crystal & case & method & remark & result \\
\hline
wurtzite Al0.67Sc0.33N with Lu on 8.33% of the cation sites & stress-free, one quasi-random Al28Sc16Lu4N48 cell, single domain & r2SCAN & the same calculation in r2SCAN+rVV10 missed its lab check & piezoelectric modulus d$_{33}$ 26.3 pm/V; piezoelectric modulus d$_{31}$ -9.7 pm/V; piezoelectric modulus d$_{15}$ -2.3 pm/V; thin-film piezoelectric coefficient d33,f along c, substrate-clamped 13.17 pm/V \\
wurtzite AlN with 12.5% Ga and 12.5% Gd on the cation sublattice & 0 GPa, Al$_{36}$Ga$_6$Gd$_6$N$_{48}$ quasirandom supercell, single configuration, one polar domain & PBEsol & the same calculation in r2SCAN+rVV10 missed its lab check & piezoelectric modulus d$_{33}$ 8.3 pm/V; piezoelectric modulus d$_{31}$ -3.7 pm/V; piezoelectric modulus d$_{15}$ -4.8 pm/V; thin-film piezoelectric coefficient d33,f along c, substrate-clamped 5.44 pm/V \\
wurtzite Zn$_{0.67}$Mg$_{0.33}$O with 16.7% Be on the cation sublattice & 0 GPa, Zn$_{24}$Mg$_{16}$Be$_8$O$_{48}$ quasirandom supercell, single configuration, one polar domain & LDA & the same calculation in r2SCAN+rVV10 missed its lab check & piezoelectric modulus d$_{33}$ 13.0 pm/V; piezoelectric modulus d$_{31}$ -6.1 pm/V; piezoelectric modulus d$_{15}$ -9.2 pm/V; thin-film piezoelectric coefficient d33,f along c, substrate-clamped 6.64 pm/V \\
polar orthorhombic (Pca21) Hf0.5Zr0.5O2 with Gd on 12.5% of the cation sites, Ge on 6.25% of the cation sites and compensating vacancies on 3.12% of the O sites & stress-free, one quasi-random Hf13Zr13Gd4Ge2O62 cell, single domain, axis 1 the long one and 3 along the polarization as counted from fluorite & HSE06 & not checked against measurements & piezoelectric modulus d$_{33}$ -0.9 pm/V; piezoelectric modulus d$_{31}$ -0.1 pm/V; piezoelectric modulus d$_{32}$ -1.4 pm/V; piezoelectric modulus d$_{15}$ 4.2 pm/V; piezoelectric modulus d$_{24}$ 15.9 pm/V; thin-film piezoelectric coefficient d33,f along c, substrate-clamped -1.48 pm/V \\
wurtzite AlN with 8.33% Sr and 8.33% Sn on the cation sublattice & 0 GPa, Al$_{40}$Sr$_4$Sn$_4$N$_{48}$ quasirandom supercell, single configuration, one polar domain & PBEsol & the same calculation in r2SCAN+rVV10 missed its lab check & piezoelectric modulus d$_{33}$ 6.9 pm/V; piezoelectric modulus d$_{31}$ -3.0 pm/V; piezoelectric modulus d$_{15}$ -4.9 pm/V; thin-film piezoelectric coefficient d33,f along c, substrate-clamped 4.75 pm/V \\
wurtzite GaN with 12.5% B on the cation sublattice & 0 GPa, Ga$_{42}$B$_6$N$_{48}$ quasirandom supercell, single configuration, one polar domain & HSE06 & the same calculation in r2SCAN+rVV10 missed its lab check; functionals disagree widely & piezoelectric modulus d$_{33}$ 1.3 pm/V; thin-film piezoelectric coefficient d33,f along c, substrate-clamped 0.90 pm/V \\
polar orthorhombic (Pca21) HfO$_2$ with Ca on 3.12% of the cation sites and compensating vacancies on 1.56% of the O sites & stress-free, one Hf$_{31}$CaO$_{63}$ SQS, monodomain, 1 = long axis, 3 = polarization direction with fluorite as the nonpolar reference & PBEsol & not checked against measurements & piezoelectric modulus d$_{33}$ -1.8 pm/V; piezoelectric modulus d$_{31}$ -2.1 pm/V; piezoelectric modulus d$_{32}$ -2.2 pm/V; piezoelectric modulus d$_{15}$ -2.4 pm/V; piezoelectric modulus d$_{24}$ 7.2 pm/V; thin-film piezoelectric coefficient d33,f along c, substrate-clamped -3.22 pm/V \\
polar orthorhombic (Pca21) Hf0.5Zr0.5O2 with Er on 12.5% of the cation sites and compensating vacancies on 3.12% of the O sites & stress-free, one quasi-random Hf14Zr14Er4O62 cell, single domain, axis 1 the long one and 3 along the polarization as counted from fluorite & r2SCAN+rVV10 & not checked against measurements; functionals disagree widely & piezoelectric modulus d$_{33}$ -1.3 pm/V; thin-film piezoelectric coefficient d33,f along c, substrate-clamped -1.70 pm/V \\